DFT results

| Formula | Symmetry | Case | Theory | Remark | Result | measured |
|---|---|---|---|---|---|---|
| CaMn2Bi2 | P-3m1 | - | r2SCAN meta-GGA | - | total magnetic moment per atom 0.0 μ_B/atom | - |
| VO(AsO4) | P4/n | - | r2SCAN meta-GGA | without LO-TO splitting | maximum zone-center phonon frequency (no LO-TO splitting) 1034 cm^-1 | - |
| Nb3P2Te2 | R-3m | - | r²SCAN+rVV10 | - | ρ 6.83 g/cm3; energy above the convex hull of competing phases 183 meV atom⁻¹; cohesion energy 5.33 eV/atom; density of states at the Fermi energy 0.43 per eV per atom | - |
| Cs2AuF | Cmcm | - | r²SCAN+rVV10 | - | ΔE_f -1.6 eV/atom | - |
| Cu2MnAl Heusler alloy | Fm-3m | - | phonons alone in PBEsol, with the spins held in order, at 300 K | - | phonon-limited electron mean free path at 300 K 15.9 nm; electron-phonon resistivity ρ_e-ph at T = 300 K 6.43 uOhm cm | resistivity 7 μΩ cm (Heusler) |
| LaBi2O3Cl3 | P21/m | - | r²SCAN+D4 | - | mean atomic volume 19 Å³/atom | - |
| K3Ba3AsP2 | P-62m | - | r2SCAN meta-GGA | - | ρ 3.66 g/cm3; energy above the convex hull of competing phases 66 meV atom⁻¹; cohesion energy 2.89 eV/atom | - |
| NaMg2Au | Fm-3m | - | r2SCAN meta-GGA | - | ρ 5.74 g/cm3; energy above the convex hull of competing phases 89 meV atom⁻¹; cohesion energy 2.28 eV/atom; density of states at the Fermi energy 0.34 per eV per atom | - |
| Cs2GaReO6 | P-1 | - | HSE06 hybrid DFT | - | calculated electronic band gap 4.0 eV | - |
| TlLuW2O8 | P-3m1 | - | r2SCAN meta-GGA | - | calculated electronic band gap 4.9 eV | - |
| Rb2MnGeCl6 | Amm2 | - | r²SCAN+rVV10 | - | calculated E_g (direct) 1.95 eV | - |
| BaSrCaMoO6 | F-43m | - | HSE06 hybrid DFT | - | ΔE_f -2.7 eV/atom | - |
| TaRhGe | Pnma | - | a learned potential, quasi-harmonic to first order, on a structure that the potential relaxed and DFT didn't | - | orientationally averaged coefficient of linear thermal expansion α at 300 K from a machine-learned interatomic potential 7.1 ppm/K; mean linear thermal expansion coefficient from 300 to 1000 K predicted by a machine-learning potential 7.4 ppm/K; MLIP-predicted mode-averaged Gruneisen parameter at T = 300 K 1.92; constant-volume temperature derivative of pressure at 300 K from a machine-learned force field 4.90 MPa/K; linear thermal expansion coefficient along the a axis at 300 K from a machine-learning potential 4.6 ppm/K; MLIP-predicted axial thermal expansion coefficient α_b at 300 K 8.0 ppm/K | - |
| BiSnSe2Br | C2/m | - | r²SCAN+rVV10 | - | mean atomic volume 30 Å³/atom | - |
| Y6MoO12 | R-3 | - | r2SCAN meta-GGA | - | mean atomic volume 13 Å³/atom | - |
| LiCuO2 | P21/c | gap: HSE06, wavelength: 589, thickness: 500 | r²SCAN+rVV10 | - | calculated Kane energy E_P of the lowest direct interband transition 0.00 eV | - |